crystal  symmetry  system  method  remark  result
orthorhombic Pt10In2CSe  Pmmm  -  LDA (VWN)  -  electronic density of states near the Fermi level (within about 0.4 eV) 0.408 states/eV per atom
rhombohedral calcium nickel oxide (CaNi4O8)  R-3m  -  optB86b-vdW  -  electronic density of states near the Fermi level (within about 0.4 eV) 0.516 states/eV per atom; spin polarization P close to the Fermi level 38.41 %; highest spin magnetic moment among all atomic sites 1.284 Bohr magnetons
tetragonal NaCa2Sb3O10  P4/mmm  -  DFT (PBE)  doubtful  electronic density of states near the Fermi level (within about 0.4 eV) 0.044 states/eV per atom
tetragonal IrAgCuAl9 intermetallic  P4mm  -  DFT (PBEsol)  -  electronic density of states near the Fermi level (within about 0.4 eV) 0.344 states/eV per atom
hexagonal ruthenium molybdenum silicide (Ru6MoSi6)  P6/mmm  -  DFT (PBEsol)  -  electronic density of states near the Fermi level (within about 0.4 eV) 0.703 states/eV per atom
monoclinic W3MoGeSi7  Pm  -  LDA (VWN)  -  electronic density of states near the Fermi level (within about 0.4 eV) 0.144 states/eV per atom
Sn  Pm-3m  -  DFT-LDA  doubtful  electronic density of states near the Fermi level (within about 0.4 eV) 0.537 states/eV per atom
VW3Ge2Si6  Cm  -  WC  -  electronic density of states near the Fermi level (within about 0.4 eV) 0.263 states/eV per atom
orthorhombic tungsten tantalum oxide (WTa3O8)  Cmmm  +3% biaxial strain parallel to (001)  DFT (PBE)  -  electronic density of states near the Fermi level (within about 0.4 eV) 0.420 states/eV per atom; strain energy Es 30.75 meV atom⁻¹; average in-plane stress (tensile positive) 14.11 GPa
orthorhombic WMoP2I2  Pmc2_1  at 2 gigapascals  r2SCAN+D3(BJ)  -  electronic density of states near the Fermi level (within about 0.4 eV) 0.545 states/eV per atom
tetragonal vanadium oxide (VO)  I4/mmm  sheared by +5.4% between the [110] and [001] axes  DFT-LDA  -  electronic density of states near the Fermi level (within about 0.4 eV) 0.794 states/eV per atom; highest spin magnetic moment among all atomic sites 1.396 Bohr magnetons; strain energy Es -4.853 meV atom⁻¹; shear stress -3.235 GPa
rhombohedral titanium carbide (Ti8C5)  R-3m  -  rev-vdW-DF2  doubtful: the average over energy may be far from the value at the Fermi level itself, and can even change the other way  electronic density of states near the Fermi level (within about 0.4 eV) 0.515 states/eV per atom
trigonal SnCSi2S8  P3m1  -  r2SCAN meta-GGA  doubtful  electronic density of states near the Fermi level (within about 0.4 eV) 0.593 states/eV per atom
trigonal ordered PbGe2.5Si2.5  P3m1  -  DFT (PBE)  -  electronic density of states near the Fermi level (within about 0.4 eV) 0.106 states/eV per atom
cubic aluminum sulfide (Al3S4)  Fd-3m  -  DFT (PBE)  -  electronic density of states near the Fermi level (within about 0.4 eV) 0.236 states/eV per atom
orthorhombic molybdenum rhenium sulfide (Mo3ReS8)  Pmm2  -  rev-vdW-DF2  -  electronic density of states near the Fermi level (within about 0.4 eV) 0.260 states/eV per atom
monoclinic indium copper oxide (InCuO)  P2/c  uniaxial strain ε = +3% along [100]  vdW-DF-cx  -  electronic density of states near the Fermi level (within about 0.4 eV) 0.241 states/eV per atom
monoclinic ZrGeSi  P2  at 8 gigapascals  RPBE  -  electronic density of states near the Fermi level (within about 0.4 eV) 0.332 states/eV per atom
rhombohedral Bi  R-3m  -  LAK  doubtful: it relaxed to a cell whose proportions differ from the given one's by over 8%  electronic density of states near the Fermi level (within about 0.4 eV) 0.148 states/eV per atom
trigonal Bi3Sb3Se4S2  P3m1  at 4.5 gigapascals  DFT-LDA  -  electronic density of states near the Fermi level (within about 0.4 eV) 0.161 states/eV per atom
orthorhombic Co2NiPtGe2Si2  Pmm2  -  DFT (PBEsol)  doubtful  electronic density of states near the Fermi level (within about 0.4 eV) 0.485 states/eV per atom; spin polarization P close to the Fermi level -20.57 %
trigonal PbSiCSn  P3m1  at 1.5 gigapascals  rev-vdW-DF2  -  electronic density of states near the Fermi level (within about 0.4 eV) 0.341 states/eV per atom
tetragonal Ca3Cu2O4Cl2  I4/mmm  -  PW91  doubtful  electronic density of states near the Fermi level (within about 0.4 eV) 0.147 states/eV per atom
monoclinic molybdenum titanium nitride (MoTi7N8)  P2/m  -  DFT (PBEsol)  -  electronic density of states near the Fermi level (within about 0.4 eV) 0.419 states/eV per atom